DFT results

## amorphous Al2O3 on amorphous InGaZnO4, Zn atom (bonded to 4 O at 1.87 to 2.16 Å; 2.3 Å from the defect's centre; 0.8 Å into the amorphous InGaZnO4 from the interface) at an O vacancy (charge +2; 0.2 Å into the amorphous InGaZnO4 from the interface) in a stack
HSE06 ΔSCF results
remark: atoms' shifts narrowly missed their lab check; one small model of the interface; includes a wider rearrangement of the stack
core-level Zn 2p binding-energy shift (relative to the same atom without the defect): 0.90 eV

## the reaction (CH3)3CNH2* → (CH3)3CNH* + H* on Mo(110) precovered with 10.7 CO per nm², 1.12 nm² cell
r2SCAN+rVV10//rev-vdW-DF2 results
remark: the same calculation in rev-vdW-DF2 missed its lab check on clean surfaces' barriers
activation barrier from the adsorbed reactant: 0.93 eV
energy of the transition state relative to the gas-phase reactant: 0.53 eV

## amorphous ternary oxide containing gallium and zinc in a mole ratio of 1 to 2, Zn atom (bonded to 5 O; 2.16 Å from the defect) at an O vacancy holding two H (charge +2; as one H on metal and a hydroxyl; the missing O was bonded to 1 Ga and 3 Zn; nearest metals Zn at 1.7 Å, Zn at 2.0 Å, Zn at 2.9 Å, Ga at 3.0 Å and Zn at 3.1 Å)
LAK on r2SCAN geometries results
remark: such values missed their lab check; a learned potential made the glass; includes a lasting rearrangement of the glass
quadrupole coupling C_Q of ⁶⁷Zn: 17.9 MHz

## TaN (P-6m2), Cl trapped at a vacancy of Ta, Cl next to 6 N and 7 Ta
r2SCAN meta-GGA results
vibrational energy ħω of Cl in the fixed host (lowest of three modes): 31 meV
vibrational energy ħω of Cl in the fixed host (middle of three modes): 31 meV
vibrational energy ħω of Cl in the fixed host (highest of three modes): 44 meV

## polar orthorhombic (Pca21) Hf0.5Zr0.5O2 with Ho on 12.5% of the cation sites and compensating vacancies on 3.12% of the O sites, stress-free, one quasi-random Hf14Zr14Ho4O62 cell, lowest unconstrained path found for polarization reversal in 32 formula units
DFT (PBEsol) results
remark: not checked against measurements
switching barrier: 65.1 meV per formula unit

## amorphous In-Zn oxide (In:Zn = 5:1), O atom (bonded to 4 In; 2.85 Å from the defect) at an O vacancy holding one H (charge +1; as H on metal; the missing O was bonded to 2 In and 1 Zn; nearest metals Zn at 1.9 Å, In at 2.2 Å, In at 2.6 Å, Zn at 2.7 Å and In at 3.3 Å)
HSE06 on r2SCAN geometries results
remark: such values missed their lab check; a learned potential made the glass; includes a lasting rearrangement of the glass
quadrupole coupling C_Q of ¹⁷O: 4.28 MHz

## excess Na atom in non-crystalline Ni$_{50}$Zr$_{50}$, relaxed from the largest voids, site-averaged
RPBE on r2SCAN geometries results
remark: the same calculation in r2SCAN missed its lab check; a learned potential made the glass; other atoms move most in some hops; single hops understate the barrier to diffusion
barrier of the easiest single hop: 0.95 eV

## amorphous InGaZnO_x (In/Ga/Zn molar ratio 1/3/2), O atom (bonded to 1 In, 1 Ga and 2 Zn; 3.79 Å from the defect) at interstitial H (charge -1; as a hydroxyl; nearest metals Ga at 2.5 Å, Zn at 2.5 Å, Zn at 2.6 Å, Ga at 2.7 Å and In at 2.9 Å)
r2SCAN meta-GGA results
remark: such values missed their lab check; a learned potential made the glass; metals trap two of the electrons, and in HSE06 such forms are almost never as stable as charge +1; includes a lasting rearrangement of the glass
quadrupole coupling C_Q of ¹⁷O: -4.24 MHz
field-gradient asymmetry η: 0.12

## the transition state of the gas-phase protolysis TaH3Cp2 + CH3OH → TaH3(CH3O)Cp + CpH, singlet path
ωB97X-D3(BJ) results
H-C distance (forming bond): 1.33 Å
H-C Mayer bond order (forming bond): 0.55

## the reactant complex of the gas-phase ligand exchange TiH3Br + BH3 → TiH4 + BH2Br, singlet
ωB97X-D3(BJ) results
Ti-Br distance (bond that the reaction breaks): 2.33 Å
Ti-Br Mayer bond order (bond that the reaction breaks): 1.14
B-H distance (bond that the reaction breaks): 1.27 Å
B-H Mayer bond order (bond that the reaction breaks): 0.67
Ti-H distance (bond that the reaction forms): 1.91 Å
Ti-H Mayer bond order (bond that the reaction forms): 0.30

## tetragonal Nb$_4$N$_3$ (I4/mmm), substitutional potassium on the niobium site (K$_\text{Nb}$), lowest-energy inequivalent site, rich limits bounded by the elemental phases or spontaneous vacancy formation, competing compounds not considered
RPBE on r2SCAN geometries results
remark: not checked against measurements
solution energy (Nb-rich, K from bulk K): 4.30 eV
solution energy (N-rich, K from bulk K): 2.93 eV

## Cr_Mo with adjacent adsorbed H in monolayer 2H-MoSe$_2$ without substrate
dielectric-dependent range-separated hybrid r2SCAN results
remark: the same atoms are lower as another defect; such values missed their lab check
transition level above valence band (+1/0): 0.38 eV
transition level below conduction band (+1/0): 2.06 eV
transition level relative to the vacuum level (+1/0): -5.61 eV
transition level above valence band (0/-1): 1.76 eV
transition level below conduction band (0/-1): 0.67 eV
transition level relative to the vacuum level (0/-1): -4.22 eV

## cubic GaAs, substitutional gold on the gallium site (Au$_\text{Ga}$), charge +1, spin 3/2, about C3v symmetry, nucleus: As with 4 Ga at 2.45 to 2.46 Å, 6.19 Å from the atom with the most spin, mean of 6 alike
DD-PBE0 on HSE06 geometries results
remark: the ground state is unsure
quadrupole coupling eQVzz/h of ⁷⁵As: 9.93 MHz
net spin on the atom (in its Voronoi cell): 0.043 electrons

## cubic ordered In$_{0.25}$Al$_{0.75}$P (P-43m), substitutional calcium on the aluminum site (Ca$_\text{Al}$), atomically ordered alloy, growth limit most favourable to defect formation, calcium and aluminum chemical potentials of -2.4 and -1.25 eV, respectively, measured from the elements
r2SCAN with HSE06 band edges results
remark: not converged with the cell's size; the defect may not keep this charge in a larger cell; not checked against measurements
formation energy with Fermi level at valence band top (charge +1): 3.04 eV

## reaction Ru(C6H6)(tmm)* → Ru(CH2C(CH)CH2)(C6H6)* + H* on Ru(0001) precovered with 7.5 NH per nm², 1.59 nm² cell, tmm: trimethylenemethane
rev-vdW-DF2 results
remark: the layer has a lower arrangement that the search missed
C-H distance in the transition state (breaking bond): 1.53 Å
magnitude of the transition state's imaginary frequency (rigid slab): 818 cm-1
net Bader charge on the adsorbate in the transition state: -0.31 e
zero-point correction to the forward barrier: -0.15 eV

## interstitial O near the SiO$_2$/4H-SiC interfaces on both polar faces, interface 1, SiO$_2$ against the Si face ((0001)) of 4H-SiC, 7.2 Å into the 4H-SiC, bonded to 1 C and 2 Si when charged +2, to 4 Si when charged -2
HISS results
remark: one site in one model; a metastable level in HSE06; the same calculation in HSE06 missed its lab check
transition level above valence band of 4H-SiC (-1/-2): 1.14 eV

## α-cristobalite SiO2(101) with 4.9 single silanols per nm², reaction Si-O-H* + AlMe3 → Si-O-AlMe2* + CH4 (next cycle's ligand exchange; following O-H* + SiCl4 → O-SiCl3* + HCl and then O-SiCl3* + H2O → O-SiCl2(OH)* + HCl and then O-SiCl2(OH)* + H2O → O-SiCl(OH)2* + HCl and then O-SiCl(OH)2* + H2O → O-Si(OH)3* + HCl; the grafted Si is bonded to one O of the surface), 1.63 nm² cell
r2SCAN+rVV10 results
H-C distance at the transition state (a bond that the reaction forms): 1.56 Å
Al-O distance at the transition state (a bond that the reaction forms): 1.89 Å
O-H distance at the transition state (a bond that the reaction breaks): 1.13 Å
Al-C distance at the transition state (a bond that the reaction breaks): 2.09 Å
lower bound on the transition state's imaginary frequency: 973 cm-1

## reaction Al(iPr-amd)Cl2* → Al(iPr-amd)Cl* + Cl* on Al/Cu-terminated η2-CuAl(001) (axes b < c < a), iPr-amd: N,N'-diisopropylacetamidinate
harmonic transition-state theory on RPBE//rev-vdW-DF2 results
remark: the reactant is unbound in this method, so this means little
log10 of the forward rate constant in s⁻¹ (200 °C): 12.6
log10 of the forward rate constant in s⁻¹ (300 °C): 12.6
log10 of the forward rate constant in s⁻¹ (400 °C): 12.6

## regular Al-O bonding site near the all-amorphous interface of Al$_2$O$_3$ on Si$_3$N$_4$, 1.1 Å into the amorphous Al2O3 from interface 1, total charge 0, reaction: Al-O + H2 → Al-H + H-O
r2SCAN+rVV10 results
remark: one path at one site in one model; not checked against measurements
energy of the initial state relative to the neutral site alone and H2 in the gas: 0.42 eV
energy of the transition state relative to the neutral site alone and H2 in the gas: 1.96 eV
energy of the final state relative to the neutral site alone and H2 in the gas: 1.51 eV

## amorphous Ga2O3, Ga atom (bonded to 4 O at 1.82 to 1.99 Å), defect-free, quenched sample 5
HSE06 on r2SCAN geometries results
remark: such values missed their lab check; a learned potential made the glass
quadrupole coupling C_Q of ⁷¹Ga: 22.5 MHz

## monoclinic HfO$_2$ (P2$_1$/c), complex formed by substitutional scandium on the hafnium site and substitutional titanium on the hafnium site (Sc$_\text{Hf}$–Ti$_\text{Hf}$), charge 0, spin 1/2, about C1 symmetry, nucleus: O with 3 Hf at 2.05 to 2.20 Å, 2.6 Å from the atom with the most spin
r2SCAN on HSE06 geometries results
remark: a lower, rearranged state exists
quadrupole coupling eQVzz/h of ¹⁷O: -2.13 MHz
net spin on the atom (in its Voronoi cell): 0.108 electrons

## amorphous In-Ga oxide (In:Ga = 1:2), Ga atom (bonded to 5 O; 3.37 Å from the defect) at interstitial H (charge +1; as a hydroxyl; nearest metals Ga at 2.3 Å, In at 2.7 Å, Ga at 3.1 Å, In at 3.3 Å and Ga at 3.3 Å)
r2SCAN meta-GGA results
remark: not checked against measurements; a learned potential made the glass; without the cell's charged background, about 0.2 eV higher per unit of positive charge; with the core hole its sign may differ
initial-state Ga 1s binding-energy shift (relative to its element's mean in the defect-free film): 0.09 eV
initial-state Ga 1s binding-energy shift (relative to the same atom without the defect): 0.06 eV

## α-Al2O3 (R-3c), La on Al's site next to a vacancy of O, net spin 0 μB at charge +2 and 1 μB at charge +1, in a metastable form at charge +1
DD-r2SCAN results
remark: such values missed their lab check
relaxation energy (charge +2, from the geometry of charge +1): 1.54 eV
Huang Rhys factor (charge +2, from the geometry of charge +1): 26
effective phonon energy (charge +2, along the +2/+1 configuration coordinate): 52 meV
relaxation energy (charge +1, from the geometry of charge +2): 1.50 eV
Huang Rhys factor (charge +1, from the geometry of charge +2): 25
effective phonon energy (charge +1, along the +2/+1 configuration coordinate): 52 meV

## reactant complex of the gas-phase protolysis MoH2(EtCp)2 + HCOOH → MoH2(EtCp)(HCOO) + EtCpH, singlet; EtCpH: 1-ethylcyclopentadiene
ωB97M-V//ωB97X-D3(BJ) results
remark: not checked against measurements
enthalpy at 298 K relative to the separated reactants: -41.3 kJ/mol

## bare amorphous InGaZnO4, reaction WF6 → WF5* + F* (dissociative adsorption), 1.16 nm² cell
HSE06-D3(BJ)//r2SCAN+rVV10 results
remark: r2SCAN+rVV10 missed its lab check on barriers; a lower path may exist; one patch of a glass that a learned potential made; other bonds change too
activation barrier (from the start of the path): 0.14 eV
transition-state energy (relative to the separated reactants): -2.28 eV
reverse barrier: 0.35 eV

## cleavage of CH$_3$CCH* into CH$_3$CC* and H* on the Al/Cu-terminated (101) surface of θ-phase CuAl$_2$
rev-vdW-DF2 results
C-H distance in the transition state (breaking bond): 1.82 Å
magnitude of the transition state's imaginary frequency (rigid slab): 691 cm-1
net Bader charge on the adsorbate in the transition state: -1.77 e
zero-point correction to the forward barrier: -0.19 eV

## initially bare NbN(100) with 1.3 N per 100 Å² replaced by O, removal of one surface atom as NO(g), surface unit cell of 0.78 nm²
r2SCAN+rVV10 results
remark: not checked against measurements; a rebuilt layer, which a real surface needn't reach; an upper bound
removal energy (at the easiest site found, with any ligands taken from the surface): 7.45 eV

## c-BP, hydrogen at an interstitial site (H$_\text{i}$), defect charge of -1
r2SCAN + T-matrix results
remark: not checked against measurements
lowest resonant phonon-scattering frequency (sharp or broad, from the scattering phase shifts): 6.5 THz

## wurtzite ZnO (P6$_3$mc), complex formed by substitutional silver on the zinc site and substitutional magnesium on the zinc site (Ag$_\text{Zn}$–Mg$_\text{Zn}$), charge +1, spin 1, about C1 symmetry, nucleus: Mg with 4 O at 1.93 to 1.96 Å, part of the defect, 3.35 Å from the atom with the most spin
HSE06 hybrid DFT results
quadrupole coupling eQVzz/h of ²⁵Mg: -2.91 MHz
field-gradient asymmetry η: 0.52
net spin on the atom (in its Voronoi cell): -0.002 electrons

## WO$_3$ (amorphous), reaction W-O + H2O → W-OH + H-O of one molecule with one W-O bond, one 1.84-Å bond, selected as giving a low product energy, whose attacked W carries 4 O and whose leaving O carries 2 W set at 122° to the bond, molecule beside it prior to reaction
r2SCAN+rVV10 results
remark: a learned potential made the glass; other bonds change too; its cells are open ones, with large voids
Bader charge of the attacked W: 2.97 e
Bader charge of the leaving O: -1.10 e
Bader charge of the molecule's O: -1.23 e
Bader charge of the transferred H: 0.68 e

## amorphous ternary oxide containing gallium and zinc in a mole ratio of 1 to 5, O atom (bonded to 1 Ga and 2 Zn; 2.73 Å from the defect) at interstitial H (charge +1; as a hydroxyl; nearest metals Zn at 2.5 Å, Ga at 2.5 Å, Zn at 2.5 Å, Zn at 2.6 Å and Zn at 2.7 Å)
HSE06 on r2SCAN geometries results
remark: such values missed their lab check; a learned potential made the glass
quadrupole coupling C_Q of ¹⁷O: 5.24 MHz

## amorphous ternary oxide containing gallium and zinc in a mole ratio of 1 to 1, Ga atom (bonded to 4 O at 1.80 to 1.90 Å) (the higher in coupling of 2 such), pristine, quenched model 4
HSE06 on r2SCAN geometries results
remark: such values missed their lab check; a learned potential made the glass; the sign means little, as η is near 1
quadrupole coupling C_Q of ⁷¹Ga: 14.0 MHz